* MnI2·2H2O (Pmmm): r²SCAN+rVV10 average volume per atom 22.3 Å³ per atom